First-principles data

Hf2 N3 Na1 (space group Fddd) by HSE -> calculated least direct gap 1.76 eV, calculated band gap with spin-orbit coupling 1.62 eV